Computed values

| Crystal | Case | Theory | Remark | ¹⁷⁷Hf Fermi contact hyperfine interaction [MHz] | ¹⁷⁷Hf anisotropic hyperfine parameter b (A∥ = a + 2b) [MHz] |
|---|---|---|---|---|---|
| monoclinic HfO2 | Zr–Ti defect pair (ZrHf–TiHf), charge -1, spin 1/2, about C1 symmetry, nucleus: Hf with 7 O at 2.04 to 2.29 Å, 3.22 Å from the atom with the most spin | DD-PBE0 on HSE06 geometries | hardly checked against measurements for such a metal; the isotropic part lacks core polarization | 3.81 | 0.18 |